* CF3⁺ formation from gaseous CF3Cl⁺ by neutral loss of Cl: ωB97M-V//ωB97X-D3(BJ) (remark: not checked against measurements) ΔE of dissociation at 0 K 0.42 eV
* bond cleavage in isolated HNCO⁻ giving CO + NH⁻, parent molecule: isocyanic acid: ωB97M-V//ωB97X-D3(BJ) (remark: not checked against measurements; the ion is at best metastable) ΔE of dissociation at 0 K 2.92 eV
* RuHCl + Cl⁺ dissociation channel of isolated RuHCl2⁺: ωB97M-V//ωB97X-D3(BJ) (remark: not checked against measurements; a ground state's spin is unsure) ΔE of dissociation at 0 K 7.03 eV
* the gas-phase dissociation GaH3(thf)⁺ → GaH3⁺ (as loosely held pieces) + THF, thf: tetrahydrofuran: ωB97M-V//ωB97X-D3(BJ) (remark: not checked against measurements) ΔE of dissociation at 0 K 2.27 eV
* the gas-phase dissociation SeOBr⁺ → SeO + Br⁺: ωB97M-V//ωB97X-D3(BJ) (remark: not checked against measurements) ΔE of dissociation at 0 K 4.00 eV
* gas-phase dissociation GaBr3(PMe3)⁻ → GaBr2(PMe3) + Br⁻: ωB97M-V//ωB97X-D3(BJ) (remark: not checked against measurements) ΔE of dissociation at 0 K 1.47 eV
* gas-phase dissociation Ru(iPrCp)2⁺ → Ru(iPrCp) + iPrCp⁺ (rearranged): ωB97M-V//ωB97X-D3(BJ) (remark: not checked against measurements) ΔE of dissociation at 0 K 6.15 eV
* gas-phase dissociation Ir(MeCp)(C4H6)⁺ → Ir(C4H6) + MeCp⁺, ligand: butadiene: ωB97M-V//ωB97X-D3(BJ) (remark: not checked against measurements; a ground state's spin is unsure) ΔE of dissociation at 0 K 6.82 eV
* bond cleavage in isolated AsH2(NCO)⁻ giving AsH2 + NCO⁻: ωB97M-V//ωB97X-D3(BJ) (remark: not checked against measurements) ΔE of dissociation at 0 K 0.35 eV
* GeH2F + F⁺ dissociation channel of isolated GeH2F2⁺: ωB97M-V//ωB97X-D3(BJ) (remark: not checked against measurements) ΔE of dissociation at 0 K 10.76 eV
* the gas-phase dissociation Zr(NMe2)2(OH)2⁺ → Zr(NMe2)(OH)2⁺ + NMe2: ωB97M-V//ωB97X-D3(BJ) (remark: not checked against measurements) ΔE of dissociation at 0 K 2.46 eV
* gas-phase dissociation ZnMe(OtBu)⁻ → Zn(OtBu) + CH3⁻: ωB97M-V//ωB97X-D3(BJ) (remark: not checked against measurements; the ion is at best metastable) ΔE of dissociation at 0 K 3.00 eV